Within HSE06, In3Al2GaN6 (C2/m, no. 12) is found to have a computed min. direct gap of 2.593 eV and a m_h* (harmonic average over directions) of 0.550 m_0.

Within MS0, chalcopyrite CuInSe2 (I-42d) (remark: doubtful: it includes the strain energy of another functional's geometry) is found to have a ΔE_f of -0.4 eV atom⁻¹. In the lab, it shows a formation enthalpy of -200 kJ/mol.